Computed values

r2SCAN meta-GGA predicts that La₂BiAs in P4/mmm (pressurized to 0.5 GPa) has an atomic volume of 33.1 A^3/atom.

EAM (force field) predicts that Co10CuPd in Cm has an atomic volume of 11.5 A^3/atom.

SOGGA11 predicts that YIr₂Ge₂ in P4/nmm has an atomic volume of 18.2 A^3/atom.

DFT (PBEsol) gives MgHg₃S₄ in R3m an atomic volume of 24.7 A^3/atom.

r2SCAN meta-GGA predicts that Ni4Au3 in I4/mmm (spins ferromagnetic) has an atomic volume of 13.6 A^3/atom.

PET-MAD-S 1.6 (machine-learned potential) gives K3Rb3H4Br2 in C2 an atomic volume of 30.2 A^3/atom.

BEEF-vdW gives UPt₂Sn in P6₃/mmc (under biaxial strain of +0.8% in the (0001) plane) (remark: doubtful) an atomic volume of 23.1 A^3/atom.

DFT (PBEsol) gives Co2BiCu2In in P3m1 an atomic volume of 15.2 A^3/atom.